MACE-MPA-0 (machine-learned potential) predicts that monoclinic Cu₃AgCo₂ [Pm, monoclinic] has a lowest optical phonon at the zone centre (negative if imaginary) of 71.45 cm⁻¹. PET-OMAD-S+D3(BJ) (machine-learned potential) gives orthorhombic HgSrPBr [Pmm2, orthorhombic] (+2% uniaxial strain along [001], other dimensions held) a lowest optical phonon at the zone centre (negative if imaginary) of 52.52 cm⁻¹.